| compound | space group | system | theory | remark | work function [eV] |
|---|---|---|---|---|---|
| Ca-Au-Ga-Al compound CaAu2GaAl | #119 | (100) face, d_slab = 8.3 Å | HSE06 | - | 3.91 |
| Zr6PdTe2 | P-62m | (10-10) surface, 20.0 Å film | HISS | - | 3.82 |
| lanthanum gallium antimonide (La4GaSb) | #15 | (100) face, d_slab = 12.3 Å | r2SCAN+SOC | - | 2.62 |
| Hf4AuZnN2 | P-6m2 | (11-20) surface, 4.8 Å film | HSE06 | - | 3.61 |
| Nb-Ir-Pd compound Nb5Ir4Pd | #123 | (101) face, d_slab = 5.6 Å | r2SCAN | - | 4.17 |
| barium nickel tin antimonide (BaNi2SnSb) | #129 | (100) face, d_slab = 4.5 Å | r2SCAN | - | 3.41 |
| Sc2Mn2CSi2 | I4/mmm | (100) surface, 9.4 Å film | r2SCAN+rVV10 | doubtful | 3.89 |
| La2Ni3Ge | P-6m2 | (11-20) surface, 4.1 Å film | r2SCAN | - | 3.61 |
| Y5Sn3 | I4/mcm | (100) surface, 11.9 Å film | LDA | - | 3.77 |
| cesium ytterbium sulfide (CsYbS2) | #166 | (11-20) face, d_slab = 7.9 Å | PBEsol | doubtful: a missing or small moment may come from starting with too little spin, or none | 4.14 |
| Ni-Fe compound NiFe | - | slab cut parallel to the (110) plane, approx. thickness: 9 Å, orientation: {100} (parent cubic basis), substitution: Ru for outermost Fe | WC | - | 4.97 |
| Sc-Pd-Ag-Ga compound ScPd2AgGa2 | #164 | (11-20) face, d_slab = 8.8 Å | LDA | - | 4.43 |